Formula  Space group  Case  Method  Remark  Pair interaction energy E_int (negative values indicate attraction) [eV]
Sr7CaSb2As2  #71  near configuration  r2SCAN+SOC  doubtful: it includes the strain energy of another functional's geometry  -0.021
Co6Al5CdSi3  #157  dopants on mutually distant sites  BLYP  doubtful: it includes the strain energy of another functional's geometry  -0.009
Pd2Au16In9  #8  middle dopant pair  r2SCAN+SOC  doubtful: it includes the strain energy of another functional's geometry  -0.046
Zn4AuP7  P1  middle pair  r2SCAN+SOC  doubtful: it includes the strain energy of another functional's geometry  -0.427
Ti4TaW13  P3m1  close pair  r²SCAN  doubtful: the reference from which the result counts may be unsound  0.184
GaAl3B4CN7  #1  dopants on mutually distant sites  PET-OMat-S+D3(BJ) (machine-learned potential)  doubtful: the cells may differ in a second way, such as a distortion that only some of them made, so their differences needn't come from the stated change  -1.920
Cd9Hg6Te2Se13  #8  dopants on mutually distant sites  SevenNet-l3i5 (machine-learned potential)  -  -0.095
Ga10Al6PSe13S2  #156  middle dopant pair  PET-OMat-S+D3(BJ) (machine-learned potential)  -  0.106
MgGa5AlN2P5  P1  far pair  r²SCAN  doubtful  -1.271
CaCu4Al7Pb  C2  close pair  r2SCAN+rVV10+SOC  doubtful: it includes the strain energy of another functional's geometry  0.038
SrHf7C8  #69  near configuration  MS1  doubtful: it includes the strain energy of another functional's geometry  -0.541
Rb6Zn3PTe5  #2  near configuration  GGA-PBEsol  -  -0.656